CaCuFe2O5 (Cmcm) / DFT-r2SCAN / V/N 10 Å3/atom
orthorhombic TbMnWO6 (Pna21, No. 33) / r2SCAN+U / V/N 12 Å3/atom